DFT results

Ga24H2N27Zn3 in R3m | r²SCAN | ρ_calc: 5.94 g/cm3 | E_hull (compound itself excluded from the hull): 72 meV per atom | cohesion energy: 4.17 eV per atom | electronic density of states at the Fermi level N(E_F): 0.15 per eV per atom
BiK3Se4 in Pnma | r²SCAN | ρ_calc: 3.77 g/cm3 | E_hull (compound itself excluded from the hull): 105 meV per atom | cohesion energy: 2.79 eV per atom
CoNi2 in P-3m1 | OFR2 | ρ_calc: 9.36 g/cm3 | electronic density of states at the Fermi level N(E_F): 1.09 per eV per atom
PtTe in P-3m1 | r2SCAN+D4 | ρ_calc: 10.62 g/cm3 | E_hull (compound itself excluded from the hull): 185 meV per atom | electronic density of states at the Fermi level N(E_F): 0.45 per eV per atom
Cs4MgS3 in P-1 | r²SCAN | ρ_calc: 3.82 g/cm3 | E_hull (compound itself excluded from the hull): 32 meV per atom | cohesion energy: 3.04 eV per atom
CoO3Rh in R3c | r2SCAN+U | ρ_calc: 6.88 g/cm3 | E_hull (compound itself excluded from the hull): 84 meV per atom | electronic density of states at the Fermi level N(E_F): 0.32 per eV per atom
As3CuSn2 in I-4m2 | r2SCAN+rVV10 | ρ_calc: 5.71 g/cm3 | E_hull (compound itself excluded from the hull): 60 meV per atom | cohesion energy: 3.41 eV per atom | electronic density of states at the Fermi level N(E_F): 0.11 per eV per atom
Ti2WPb in P4/nmm | PBEsol | ρ_calc: 10.50 g/cm3 | E_hull (compound itself excluded from the hull): 150 meV per atom | electronic density of states at the Fermi level N(E_F): 1.10 per eV per atom
KAlGe2P4 in I-4m2 | r²SCAN | ρ_calc: 3.13 g/cm3 | E_hull (compound itself excluded from the hull): 137 meV per atom | cohesion energy: 3.49 eV per atom | electronic density of states at the Fermi level N(E_F): 0.17 per eV per atom
Al3CuGaGe8Li3N16 in P1 | r²SCAN | ρ_calc: 4.97 g/cm3 | E_hull (compound itself excluded from the hull): 16 meV per atom | cohesion energy: 4.68 eV per atom
O7Tm2V2 pyrochlore | r2SCAN+U | ρ_calc: 7.55 g/cm3 | E_hull (compound itself excluded from the hull): 33 meV per atom
LaMoO28Si8Y6 in P1 | r²SCAN | ρ_calc: 4.21 g/cm3 | E_hull (compound itself excluded from the hull): 39 meV per atom | cohesion energy: 6.78 eV per atom
BeIn2S4 in I-4 | r2SCAN+rVV10 | ρ_calc: 3.97 g/cm3 | E_hull (compound itself excluded from the hull): 43 meV per atom | cohesion energy: 3.93 eV per atom
Ca3Li4N6Si2 in C2/m | r²SCAN | ρ_calc: 2.86 g/cm3 | E_hull (compound itself excluded from the hull): 7 meV per atom | cohesion energy: 4.52 eV per atom
Cd2In4Li3NaS10 in P2_1 | r2SCAN+rVV10 | ρ_calc: 3.66 g/cm3 | E_hull (compound itself excluded from the hull): 20 meV per atom | cohesion energy: 3.54 eV per atom
Sb3SiTi5 in P6_3/mcm | r²SCAN | ρ_calc: 6.61 g/cm3 | E_hull (compound itself excluded from the hull): 13 meV per atom | cohesion energy: 4.62 eV per atom | electronic density of states at the Fermi level N(E_F): 0.50 per eV per atom
LiSi6N4 in P1 | r²SCAN | ρ_calc: 2.71 g/cm3 | E_hull (compound itself excluded from the hull): 73 meV per atom | cohesion energy: 5.28 eV per atom
hexagonal GaInO3 in P6_3/mmc | r²SCAN | ρ_calc: 6.71 g/cm3 | E_hull (compound itself excluded from the hull): -2 meV per atom | cohesion energy: 4.72 eV per atom
C3Ge2Ta4 in P-3m1 | r²SCAN | ρ_calc: 12.64 g/cm3 | cohesion energy: 7.42 eV per atom | electronic density of states at the Fermi level N(E_F): 0.33 per eV per atom
Al2Fe3Si3 in P-1 | r²SCAN | ρ_calc: 5.31 g/cm3 | E_hull (compound itself excluded from the hull): -12 meV per atom | cohesion energy: 4.69 eV per atom
Ca7Mg2Se5Te4 in R-3m | r²SCAN | ρ_calc: 3.94 g/cm3 | E_hull (compound itself excluded from the hull): 132 meV per atom | cohesion energy: 4.04 eV per atom | electronic density of states at the Fermi level N(E_F): 0.15 per eV per atom
ordered inverse spinel Mg2MnO4 | r²SCAN | ρ_calc: 3.89 g/cm3 | E_hull (compound itself excluded from the hull): -11 meV per atom | cohesion energy: 5.20 eV per atom [observed: Mg2MnO4 (Fd-3m): density 3630 kg/m³, or 3.63 g/cm³]
Cs2GaAlTe4 in C2 | r2SCAN+rVV10 | ρ_calc: 4.55 g/cm3 | E_hull (compound itself excluded from the hull): 22 meV per atom | cohesion energy: 3.22 eV per atom
Li4N6Si2Sr3 in Cm | r²SCAN | ρ_calc: 3.63 g/cm3 | cohesion energy: 4.33 eV per atom